Computed values

| formula | case | theory | remark | result |
|---|---|---|---|---|
| GaF3(01-12) surface at its five-coordinated site | ligand transfer F* + SiCl(CH3)3 → Cl* + SiF(CH3)3, which hands Cl to a top Ga atom (originally bonded to 5 F), lateral cell area of 2.01 nm² | rev-vdW-DF2//r²SCAN+rVV10 | not checked against measurements; the ligand ends on another atom | reaction energy (from the most strongly bound state found to the separated products) 1.31 eV |
| surface reaction cyclo[CH2CH2CH2CH2CH2]* → cyclo[CH2CH2CH2CH2CH]* + H* over the Si-terminated (210) facet of HfSi (axes b < c < a) | - | optB88-vdW//rev-vdW-DF2 | not checked against measurements | reaction energy (each species adsorbed separately) 0.57 eV |
| a-HfSiO4 | reaction Si-O + CH3OH → Si-OCH3 + H-O of one molecule with one Si-O bond, at a representative 1.66 Å Si–O bond, with the attacked Si coordinated by 4 O, and the leaving O by 1 Si and 2 Hf at 100° and 101° to that bond | PBE0-D3(BJ) on r²SCAN+rVV10 geometries | the same calculation in r2SCAN+rVV10 missed its lab check on reaction energies; a learned potential made the glass; other bonds change too; the search is unsure in glasses with a metal | reaction energy (from the free gas and the empty glass, negative if favourable) 0.83 eV |
| a-Si3N4 (NH2 areal density = 4.3 nm⁻², NH areal density = 4.3 nm⁻²) | etch step (*N)2(*NH)Si(NH2) + HCl(g) → (*N)(*NH)SiCl(NH2) + *NH (HCl breaking the Si-N back bond (to *N)), Si site, reactant r(Si-N) = 1.71, 1.71, 1.81, 1.85 Å, rupture of the 1.85 Å bond, A_cell = 1.16 nm² | RPBE//r²SCAN+rVV10 | not checked against measurements; its edge-sharing tetrahedra may be unusually reactive; one patch of a glass that a learned potential made; one site of one small amorphous model; the surface is metastable, as it has a lower form | reaction energy (from the separated reactants to the product) -1.20 eV |